Within PBEsol, rhombohedral Mo₂WB₆ in R3̄m, rhombohedral is found to have a bulk modulus of 314 GPa.

trigonal VMo₂ in P3̄m1, trigonal was studied in PBEsol, where its bulk modulus equals 255 GPa.

tetragonal CoNiIr₄ in P4/mmm, tetragonal was studied in MACE-MPA-0 (machine-learned potential), where its bulk modulus equals 305 GPa.

Within PBEsol, trigonal Ag₂LaAs₂ in P3̄m1, trigonal is found to have a bulk modulus of 81 GPa.

Within HSE06, orthorhombic MnCo₂Sn₃ in Cmmm, orthorhombic (remark: doubtful: it relaxed to a cell whose proportions differ from the given one's by over 8%) is found to have a bulk modulus of 74 GPa.

tetragonal AuAlSiSe₄ in I4̄, tetragonal was studied in PBEsol, where its bulk modulus equals 43 GPa.

Within MACE-MPA-0 (machine-learned potential), orthorhombic Al₂In₂NAsSb₂ in Fmm2, orthorhombic (remark: doubtful: it relaxed to a cell whose proportions differ from the given one's by over 8%) is found to have a bulk modulus of 62 GPa.

Ag4In in I4/m was studied in PBEsol, where its bulk modulus equals 107 GPa.

Ba4PI4Br in C2/m was studied in PBEsol, where its bulk modulus equals 15 GPa.

Within PET-OMAD-S (machine-learned potential), orthorhombic GaAl₅Sb₆ in Pmm2, orthorhombic is found to have a bulk modulus of 47 GPa.

rhombohedral ordered Ge₂.₅Sn₀.₅N₄ in R3̄m, rhombohedral was studied in PBEsol, where its bulk modulus equals 218 GPa.

Rh2InSn3 in Fmm2 was studied in MACE-MPA-0 (machine-learned potential), where its bulk modulus equals 100 GPa.

trigonal Cd₅ZnS₄Te₂ in P3m1, trigonal was studied in Stillinger-Weber (force field), where its bulk modulus equals 62 GPa.

Within PET-OMAD-S (machine-learned potential), Hf2TiRh9 in P-3m1 is found to have a bulk modulus of 221 GPa.

anti-Ruddlesden–Popper Ca4As2O in I4/mmm was studied in PBEsol, where its bulk modulus equals 62 GPa.

orthorhombic Sc₂Ni₅RhB₄ in Cmmm, orthorhombic was studied in HSE06, where its bulk modulus equals 221 GPa.